Calculated properties

amorphous InGaZnO4 (a-InGaZnO4), O atom (bonded to 2 In and 2 Ga; 2.86 Å from the defect) (the higher in coupling of 2 such) at an O vacancy with one H 3.5 Å away (charge -1; as H on metal; the missing O was bonded to 3 In and 1 Zn; the metals nearest to the vacant site are Zn at 1.5 Å, Zn at 1.7 Å, Zn at 1.8 Å, Zn at 2.4 Å and Zn at 3.2 Å) | HSE06 on r2SCAN geometries (remark: such values missed their lab check; a learned potential made the glass; metals trap two of the electrons, and in HSE06 such forms are almost never as stable as charge +1; includes a lasting rearrangement of the glass) | ¹⁷O NMR quadrupolar coupling parameter C_Q: 2.40 MHz
amorphous multicomponent oxide with In, Ga and Zn cations in a mole ratio of 3:2:1, O atom (bonded to 2 Ga and 1 Zn; 3.22 Å from the defect) at an O vacancy (charge 0; the missing O was bonded to 2 In, 1 Ga and 1 Zn; nearest metals In at 1.7 Å, Ga at 1.8 Å, Zn at 2.2 Å, In at 2.4 Å and In at 3.4 Å) | LAK on r2SCAN geometries (remark: such values missed their lab check; a learned potential made the glass) | ¹⁷O NMR quadrupolar coupling parameter C_Q: 4.44 MHz
amorphous multicomponent oxide with In, Ga and Zn cations in a mole ratio of 2:3:1, O atom (bonded to 1 In and 2 Ga; 2.96 Å from the defect) at an O vacancy holding two H (charge 0; as two H on metals; the missing O was bonded to 2 In and 2 Ga; nearest metals Ga at 2.2 Å, In at 2.3 Å, In at 2.4 Å, Ga at 2.5 Å and In at 3.4 Å) | DFT-r2SCAN (remark: such values missed their lab check; a learned potential made the glass) | ¹⁷O NMR quadrupolar coupling parameter C_Q: 5.84 MHz | EFG asymmetry parameter η: 0.41
Ga-Zn-O in the amorphous phase (Ga:Zn at. ratio 1:5), O atom (bonded to 1 Ga and 3 Zn; 2.62 Å from the defect) at an O vacancy (charge 0; the missing O was bonded to 2 Ga and 1 Zn; nearest metals Ga at 1.3 Å, Ga at 1.5 Å, Zn at 2.6 Å, Zn at 3.1 Å and Zn at 3.1 Å) | LAK on r2SCAN geometries (remark: such values missed their lab check; a learned potential made the glass) | ¹⁷O NMR quadrupolar coupling parameter C_Q: 2.72 MHz
amorphous In-Ga-Zn oxide (In:Ga:Zn = 1:1:2), O atom (bonded to 1 In, 1 Ga and 1 Zn; 3.33 Å from the defect) at an O vacancy holding one H (charge -1; as H on metal; the missing O was bonded to 1 Ga and 2 Zn; nearest metals Zn at 1.6 Å, Ga at 1.7 Å, Zn at 2.1 Å, Zn at 3.2 Å and Ga at 3.3 Å) | LAK on r2SCAN geometries (remark: such values missed their lab check; a learned potential made the glass; it may ionize in a larger cell; metals trap two of the electrons, and in HSE06 such forms are almost never as stable as charge +1; the sign means little, as η is near 1) | ¹⁷O NMR quadrupolar coupling parameter C_Q: -4.62 MHz
amorphous multicomponent oxide with In, Ga and Zn cations in a mole ratio of 1:2:1, O atom (bonded to 1 In and 2 Ga; 3.15 Å from the defect) at an O vacancy holding one H (charge +1; as H on metal; the missing O was bonded to 1 In, 1 Ga and 1 Zn; nearest metals Zn at 2.0 Å, Ga at 2.0 Å, In at 2.9 Å, Ga at 3.1 Å and Ga at 3.2 Å) | LAK on r2SCAN geometries (remark: such values missed their lab check; a learned potential made the glass) | ¹⁷O NMR quadrupolar coupling parameter C_Q: 6.12 MHz
In-Zn-O in the amorphous phase (In:Zn at. ratio 2:1), O atom (bonded to 2 In and 2 Zn; 2.80 Å from the defect) at interstitial H (charge -1; as H on metal; nearest metals In at 1.9 Å, In at 2.0 Å, Zn at 2.5 Å, Zn at 2.8 Å and In at 3.0 Å) | DFT-r2SCAN (remark: such values missed their lab check; a learned potential made the glass; usually not the lowest form at this charge) | ¹⁷O NMR quadrupolar coupling parameter C_Q: 1.57 MHz | EFG asymmetry parameter η: 0.82
amorphous multicomponent oxide with In, Ga and Zn cations in a mole ratio of 1:3:6, O atom (bonded to 4 Zn; 2.75 Å from the defect) at an O vacancy with one H 2.5 Å away (charge -1; as H on metal; the missing O was bonded to 1 Ga and 2 Zn; the metals nearest to the vacant site are Zn at 1.3 Å, Ga at 1.7 Å, Ga at 2.8 Å, Zn at 2.9 Å and Zn at 3.4 Å) | LAK on r2SCAN geometries (remark: such values missed their lab check; a learned potential made the glass; metals trap two of the electrons, and in HSE06 such forms are almost never as stable as charge +1) | ¹⁷O NMR quadrupolar coupling parameter C_Q: 2.62 MHz
amorphous Ga2O3 (a-Ga2O3), O atom (bonded to 3 Ga; 3.89 Å from the defect) at interstitial H (charge +1; as a hydroxyl; nearest metals Ga at 2.5 Å, Ga at 2.5 Å, Ga at 2.8 Å, Ga at 2.9 Å and Ga at 3.2 Å) | LAK on r2SCAN geometries (remark: such values missed their lab check; a learned potential made the glass; includes a lasting rearrangement of the glass) | ¹⁷O NMR quadrupolar coupling parameter C_Q: 4.17 MHz
In-Ga-O in the amorphous phase (In:Ga at. ratio 3:1), O atom (bonded to 2 In and 1 Ga at 1.89 to 2.21 Å), pristine structure from quench run 6 | HSE06 on r2SCAN geometries (remark: such values missed their lab check; a learned potential made the glass) | ¹⁷O NMR quadrupolar coupling parameter C_Q: 4.29 MHz
amorphous multicomponent oxide with In, Ga and Zn cations in a mole ratio of 3:1:2, O atom (of a hydroxyl; neighbours Zn at 1.92 Å (which has 4 O), In at 2.18 Å (7 O), In at 2.57 Å (6 O); H at 0.993 Å; 0.99 Å from the defect) at an O vacancy holding two H (charge +2; as one H on metal and a hydroxyl; the missing O was bonded to 1 In and 2 Zn; nearest metals Zn at 1.9 Å, Zn at 2.0 Å, In at 2.1 Å, In at 3.3 Å and Ga at 3.4 Å) | LAK on r2SCAN geometries (remark: such values missed their lab check; a learned potential made the glass; the sign means little, as η is near 1) | ¹⁷O NMR quadrupolar coupling parameter C_Q: -5.23 MHz | EFG asymmetry parameter η: 0.81
Ga-Zn-O in the amorphous phase (Ga:Zn at. ratio 1:1), O atom (neighbours Ga at 1.83 Å (which has 4 O), Ga at 1.85 Å (3 O), Zn at 1.99 Å (4 O); 3.44 Å from the defect) at an O vacancy holding one H (charge -1; as H on metal; the missing O was bonded to 2 Ga and 1 Zn; nearest metals Ga at 1.4 Å, Ga at 2.0 Å, Zn at 2.0 Å, Ga at 3.3 Å and Ga at 3.5 Å) | LAK on r2SCAN geometries (remark: such values missed their lab check; a learned potential made the glass; metals trap two of the electrons; includes a lasting rearrangement of the glass) | ¹⁷O NMR quadrupolar coupling parameter C_Q: 3.62 MHz | EFG asymmetry parameter η: 0.19
amorphous In-Ga-Zn oxide (In:Ga:Zn = 2:1:1), O atom (bonded to 1 Ga and 3 Zn; 2.64 Å from the defect) at an O vacancy with one H 2.1 Å away (charge -1; as H on metal; the missing O was bonded to 2 Ga and 1 Zn; the metals nearest to the vacant site are Ga at 1.6 Å, Zn at 1.9 Å, Ga at 1.9 Å, Ga at 2.7 Å and Zn at 3.4 Å) | HSE06 on r2SCAN geometries (remark: such values missed their lab check; a learned potential made the glass; it may ionize in a larger cell; metals trap two of the electrons, and in HSE06 such forms are almost never as stable as charge +1) | ¹⁷O NMR quadrupolar coupling parameter C_Q: -2.65 MHz
In-Zn-O in the amorphous phase (In:Zn at. ratio 1:1), O atom (bonded to 2 In and 2 Zn; 3.90 Å from the defect) at interstitial H (charge +1; as a hydroxyl; nearest metals Zn at 2.5 Å, Zn at 2.5 Å, In at 2.6 Å, Zn at 2.9 Å and Zn at 2.9 Å) | DFT-r2SCAN (remark: such values missed their lab check; a learned potential made the glass) | ¹⁷O NMR quadrupolar coupling parameter C_Q: -1.50 MHz | EFG asymmetry parameter η: 0.80
In-Ga-O in the amorphous phase (In:Ga at. ratio 1:1), O atom (bonded to 3 In and 1 Ga at 1.85 to 2.49 Å), pristine structure from quench run 5 | HSE06 on r2SCAN geometries (remark: such values missed their lab check; a learned potential made the glass) | ¹⁷O NMR quadrupolar coupling parameter C_Q: 3.89 MHz
In-Zn-O in the amorphous phase (In:Zn at. ratio 1:2), O atom (bonded to 1 In and 3 Zn at 2.00 to 2.17 Å), pristine structure from quench run 4 | HSE06 on r2SCAN geometries (remark: such values missed their lab check; a learned potential made the glass; the sign means little, as η is near 1) | ¹⁷O NMR quadrupolar coupling parameter C_Q: 2.23 MHz
In-Ga-O in the amorphous phase (In:Ga at. ratio 1:5), O atom (bonded to 3 Ga; 2.48 Å from the defect) at an O vacancy holding one H (charge -1; as H on metal; the missing O was bonded to 1 In and 2 Ga; nearest metals Ga at 1.3 Å, Ga at 1.8 Å, In at 2.4 Å, Ga at 3.1 Å and Ga at 3.6 Å) | HSE06 on r2SCAN geometries (remark: such values missed their lab check; a learned potential made the glass; the structure isn't a minimum in HSE06; it may ionize in a larger cell; metals trap two of the electrons, and in HSE06 such forms are almost never as stable as charge +1) | ¹⁷O NMR quadrupolar coupling parameter C_Q: 5.40 MHz
amorphous In-Ga-Zn oxide (In:Ga:Zn = 1:4:1), O atom (neighbours Ga at 1.81 Å (which has 4 O), Zn at 1.92 Å (4 O), Zn at 1.97 Å (4 O); 2.63 Å from the defect) at an O vacancy (charge +2; the missing O was bonded to 2 Ga and 2 Zn; nearest metals Ga at 2.0 Å, Zn at 2.4 Å, Ga at 2.8 Å, Zn at 2.9 Å and Zn at 3.3 Å) | HSE06 on r2SCAN geometries (remark: such values missed their lab check; a learned potential made the glass; the sign means little, as η is near 1) | ¹⁷O NMR quadrupolar coupling parameter C_Q: -3.05 MHz | EFG asymmetry parameter η: 0.90
amorphous Ga-Zn oxide (Ga:Zn = 2:1), O atom (bonded to 2 Ga and 1 Zn; 2.93 Å from the defect) at interstitial H (charge -1; as H on metal; nearest metals Zn at 1.7 Å, Zn at 1.7 Å, Ga at 2.5 Å, Ga at 3.1 Å and Ga at 3.3 Å) | DFT-r2SCAN (remark: such values missed their lab check; a learned potential made the glass; usually not the lowest form at this charge; includes a lasting rearrangement of the glass) | ¹⁷O NMR quadrupolar coupling parameter C_Q: 5.40 MHz | EFG asymmetry parameter η: 0.38
Ga-Zn-O in the amorphous phase (Ga:Zn at. ratio 5:1), O atom (bonded to 2 Ga; 1.55 Å from the defect) at interstitial H (charge -1; as a hydroxyl; nearest metals Ga at 2.4 Å, Ga at 2.5 Å, Ga at 2.6 Å, Ga at 2.6 Å and Ga at 2.9 Å) | LAK on r2SCAN geometries (remark: such values missed their lab check; a learned potential made the glass; metals trap two of the electrons; includes a lasting rearrangement of the glass) | ¹⁷O NMR quadrupolar coupling parameter C_Q: -4.33 MHz
amorphous In-Ga-Zn oxide (In:Ga:Zn = 1:3:2), O atom (bonded to 3 Ga at 1.83 to 1.92 Å), defect-free, quenched sample 8 | HSE06 on r2SCAN geometries (remark: such values missed their lab check; a learned potential made the glass) | ¹⁷O NMR quadrupolar coupling parameter C_Q: 6.69 MHz
amorphous multicomponent oxide with In, Ga and Zn cations in a mole ratio of 2:1:2, O atom (bonded to 2 In, 1 Ga and 1 Zn; 2.85 Å from the defect) at an O vacancy with one H 2.3 Å away (charge -1; as H on metal; the missing O was bonded to 2 In and 1 Zn; the metals nearest to the vacant site are In at 1.6 Å, In at 1.8 Å, Zn at 2.3 Å, Zn at 2.8 Å and Zn at 3.3 Å) | DFT-r2SCAN (remark: such values missed their lab check; a learned potential made the glass; metals trap two of the electrons, and in HSE06 such forms are almost never as stable as charge +1) | ¹⁷O NMR quadrupolar coupling parameter C_Q: 2.41 MHz | EFG asymmetry parameter η: 0.53
In-Ga-O in the amorphous phase (In:Ga at. ratio 1:2), O atom (bonded to 3 Ga; 3.02 Å from the defect) at an O vacancy with two H 3.5 and 4.1 Å away (charge 0; as two H on metals; the missing O was bonded to 1 In and 2 Ga; the metals nearest to the vacant site are Ga at 2.0 Å, In at 2.0 Å, Ga at 2.3 Å, In at 3.0 Å and In at 3.5 Å) | HSE06 on r2SCAN geometries (remark: such values missed their lab check; a learned potential made the glass) | ¹⁷O NMR quadrupolar coupling parameter C_Q: 5.57 MHz
amorphous multicomponent oxide with In, Ga and Zn cations in a mole ratio of 2:1:3, O atom (bonded to 1 In, 1 Ga and 1 Zn at 1.89 to 2.12 Å), pristine structure from quench run 7 | HSE06 on r2SCAN geometries (remark: such values missed their lab check; a learned potential made the glass) | ¹⁷O NMR quadrupolar coupling parameter C_Q: 6.15 MHz
amorphous In-Ga-Zn oxide (In:Ga:Zn = 4:1:1), O atom (bonded to 4 In; 2.80 Å from the defect) at an O vacancy holding two H (charge 0; as two H on metals; the missing O was bonded to 4 In; nearest metals In at 2.1 Å, In at 2.2 Å, In at 2.3 Å, In at 2.4 Å and Ga at 3.2 Å) | LAK on r2SCAN geometries (remark: such values missed their lab check; a learned potential made the glass; the sign means little, as η is near 1) | ¹⁷O NMR quadrupolar coupling parameter C_Q: 2.51 MHz
Ga-Zn-O in the amorphous phase (Ga:Zn at. ratio 1:2), O atom (bonded to 2 Ga and 2 Zn; 4.00 Å from the defect) at an O vacancy holding one H (charge +1; as H on metal; the missing O was bonded to 1 Ga and 2 Zn; nearest metals Ga at 1.7 Å, Zn at 2.0 Å, Zn at 2.1 Å, Ga at 3.0 Å and Zn at 3.4 Å) | HSE06 on r2SCAN geometries (remark: such values missed their lab check; a learned potential made the glass) | ¹⁷O NMR quadrupolar coupling parameter C_Q: 3.89 MHz
amorphous multicomponent oxide with In, Ga and Zn cations in a mole ratio of 5:1:6, O atom (bonded to 4 In at 2.16 to 2.24 Å), pristine structure from quench run 6 | HSE06 on r2SCAN geometries (remark: such values missed their lab check; a learned potential made the glass) | ¹⁷O NMR quadrupolar coupling parameter C_Q: -1.64 MHz
In-Zn-O in the amorphous phase (In:Zn at. ratio 5:1), O atom (bonded to 2 In and 2 Zn; 2.48 Å from the defect) at interstitial H (charge -1; as H on metal; nearest metals In at 1.8 Å, Zn at 1.9 Å, In at 2.8 Å, Zn at 2.9 Å and In at 2.9 Å) | LAK on r2SCAN geometries (remark: such values missed their lab check; a learned potential made the glass; usually not the lowest form at this charge) | ¹⁷O NMR quadrupolar coupling parameter C_Q: 2.42 MHz
In-Zn-O in the amorphous phase (In:Zn at. ratio 1:5), O atom (bonded to 3 In and 1 Zn at 1.98 to 2.30 Å), pristine structure from quench run 4 | HSE06 on r2SCAN geometries (remark: such values missed their lab check; a learned potential made the glass) | ¹⁷O NMR quadrupolar coupling parameter C_Q: 3.51 MHz
amorphous multicomponent oxide with In, Ga and Zn cations in a mole ratio of 3:1:1, O atom (bonded to 2 In, 1 Ga and 1 Zn; 2.79 Å from the defect) at an O vacancy with one H 3.6 Å away (charge -1; as H on metal; the missing O was bonded to 2 In and 1 Zn; the metals nearest to the vacant site are In at 1.6 Å, In at 2.1 Å, In at 2.2 Å, Zn at 2.6 Å and Zn at 3.1 Å) | HSE06 on r2SCAN geometries (remark: such values missed their lab check; a learned potential made the glass; it may ionize in a larger cell; metals trap two of the electrons, and in HSE06 such forms are almost never as stable as charge +1) | ¹⁷O NMR quadrupolar coupling parameter C_Q: -2.20 MHz